DFT results

crystal	symmetry	case	method	result
YTaO4	P-4m2	-	LDA	harmonic average of the effective mass of holes over crystal directions 1.358 m_e
ZrS2	Pca21	-1.5% uniaxial strain along [100]	GFN1-xTB (tight binding)	harmonic average of the effective mass of holes over crystal directions 0.772 m_e; strain energy per atom 1.415 meV per atom; uniaxial stress (tension positive) -1.474 GPa
ordered CdS0.5Se0.5	R3m	under +1.8% shear between [11-20] and [0001]	PBE	harmonic average of the effective mass of holes over crystal directions 0.205 m_e; strain energy per atom 0.385 meV per atom; shear stress component 0.250 GPa
ordered Si1.5Ge1.5N4	Pm	-1.5% (001) biaxial strain	PBE	harmonic average of the effective mass of holes over crystal directions 1.390 m_e